## Cl/Si(001)-(2×1), reaction Ge2H6(g) + Cl* → GeH3* + GeH3Cl(g) (exchange with a surface group; the two bonds swap partners) at a surface Si atom, in-plane supercell area 2.36 nm²
transition-state theory on HSE06-D3(BJ)//r2SCAN+rVV10 results
remark: not checked against measurements
log10 of the reaction rate per free site in s⁻¹ from the gas at 1 Torr and 400 °C: -14.5
log10 of the reaction rate per free site in s⁻¹ from the gas at 1 Torr and 600 °C: -10.8
log10 of the reaction rate per free site in s⁻¹ from the gas at 1 Torr and 800 °C: -8.4
log10 of the reaction rate per free site in s⁻¹ from the gas at 1 Torr and 1000 °C: -6.8
log₁₀ of the first-order rate constant for reaction from the adsorbed state, in s⁻¹, at 400 °C: -6.2
log₁₀ of the first-order rate constant for reaction from the adsorbed state, in s⁻¹, at 600 °C: -2.2